Calculated properties

amorphous In-Ga-Zn oxide (In:Ga:Zn = 5:1:6), In atom (bonded to 5 O; 3.78 Å from the defect) at interstitial H (charge +1; as a hydroxyl; nearest metals Zn at 2.3 Å, Zn at 2.5 Å, In at 2.5 Å, In at 2.7 Å and In at 2.9 Å) / LAK on r2SCAN geometries (remark: such values missed their lab check, which had only other elements; a learned potential made the glass) / ¹¹⁵In NMR quadrupolar coupling parameter C_Q: -216 MHz
amorphous indium gallium zinc oxide with an atomic ratio of In:Ga:Zn = 4:2:3, In atom (bonded to 6 O; 3.51 Å from the defect) at interstitial H (charge +1; as a hydroxyl; nearest metals Zn at 2.3 Å, Zn at 2.4 Å, Zn at 2.4 Å, In at 2.5 Å and Ga at 3.0 Å) / r²SCAN (remark: such values missed their lab check, which had only other elements; a learned potential made the glass) / ¹¹⁵In NMR quadrupolar coupling parameter C_Q: 292 MHz / EFG asymmetry parameter η: 0.59
amorphous indium gallium zinc oxide with an atomic ratio of In:Ga:Zn = 2:1:1, In atom (bonded to 4 O and 1 H; to 5 O without the defect; 1.94 Å from the defect) at an O vacancy holding one H (charge +1; as H on metal; the missing O was bonded to 3 In and 1 Zn; nearest metals Zn at 1.9 Å, In at 2.1 Å, In at 2.5 Å, In at 2.6 Å and Zn at 3.5 Å) / r²SCAN (remark: such values missed their lab check, which had only other elements; a learned potential made the glass) / ¹¹⁵In NMR quadrupolar coupling parameter C_Q: 217 MHz / EFG asymmetry parameter η: 0.84
InGaZnO₄ quenched into the amorphous state at 3 K ps⁻¹, In atom (bonded to 6 O; 2.77 Å from the defect) at interstitial H (charge +1; as a hydroxyl; nearest metals Zn at 2.4 Å, In at 2.6 Å, In at 2.7 Å, In at 2.8 Å and In at 2.8 Å) / HSE06 on r2SCAN geometries (remark: such values missed their lab check, which had only other elements; a learned potential made the glass) / ¹¹⁵In NMR quadrupolar coupling parameter C_Q: -217 MHz